Computed values

crystal  system  method  remark  quadrupole coupling C_Q of ⁶⁷Zn [MHz]  field-gradient asymmetry η
low-density a-InGaZnO₄ (ρ = 4.75 g/cm³)  Zn atom (bonded to 4 O at 1.91 to 2.09 Å), pristine, quenched model 7  DFT (r2SCAN)  such values missed their lab check; a learned potential made the glass; the sign means little, as η is near 1  24.2  0.94